First-principles data

compound & space group & case & theory & remark & result \\
\hline
RuPt$_5$Pd$_4$ & P4/mmm & (110) facet, 5.8 Å thin film & HSE06 hybrid DFT & doubtful: it includes the strain energy of another functional's geometry & surface formation energy 1.92 J m-2 \\
rhombohedral BiAlO3 & R3c & Cr substituting for Bi, 1 in 8 & HSE06 hybrid DFT & doubtful: it includes the strain energy of another functional's geometry & substitution energy E$_{sub}$ -1.31 eV \\
PbSnSe2 & P-1 & P substituting for Se (next to 2 Pb and 4 Sn), 1 in 12 & PET-MAD-S 1.6 (machine-learned potential) & - & substitution energy E$_{sub}$ 1.13 eV \\
TaNb2 & I4/mmm & (001) surface, 19.7 Å film & r2SCAN meta-GGA & - & theoretical band gap 0.00 eV \\
Heusler ScCu2Ga & Fm-3m & - & r2SCAN+SOC & - & heat of formation -0.41 eV/atom \\
Pd$_6$Cu$_2$Ge & C2/m & (001) facet, 15.4 Å thin film & r2SCAN meta-GGA & - & vacuum work function 4.41 eV \\
CdSn4Te5 & I4/mmm & (001) surface, 15.5 Å film & DFT (PBEsol) & - & surface formation energy 0.24 J m-2 \\
Rb$_2$MoBr$_5$I & I4mm & neutral antisite I on the Br sublattice (I$_{Br}$) (5-fold site), cell size N$_{atoms}$ = 36 & HISS & - & M$_{tot}$ per cell 8 μB; maximum spin magnetic moment on a single atom 1.689 μB \\
BaZn2GeSi & I4mm & neutral Ge vacancy, 25-atom cell, from the pure elements & MACE-MPA-0 (machine-learned potential) & - & defect formation energy 1.39 eV \\
In$_5$Ga$_3$As$_8$ & P3m1 & - & HSE06 hybrid DFT & - & theoretical largest gap near E$_F$ 0.445 eV; theoretical occupied-unoccupied gap 0.445 eV \\
O1-NiO2 & P-3m1 & Au substituting for Ni, 1 in 9 & rVV10 & - & substitution energy E$_{sub}$ 3.54 eV \\
InGa$_2$Al$_3$P$_6$ & C2 & - & r2SCAN+D4 & - & direction-averaged hole mass m$_h$ (harmonic mean) 0.302 m₀ \\
InPS$_2$Se$_2$ & C2 & (100) facet, 11.8 Å thin film & DFT (PBEsol) & - & theoretical minimum direct energy gap 1.687 eV \\
InAlBP3 & P3m1 & (11-20) surface, 3.7 Å film & HSE06 hybrid DFT & - & surface formation energy 0.35 J m-2 \\
Bi2Sb2S3 & R-3m & Sn substituting for Sb, 1 in 8 & DFT-LDA & - & substitution energy E$_{sub}$ 0.46 eV \\
AgCu$_3$In$_4$Te$_8$ & P1 & - & GW (G0W0@r2SCAN) & - & theoretical largest gap near E$_F$ 0.515 eV; theoretical occupied-unoccupied gap 0.515 eV \\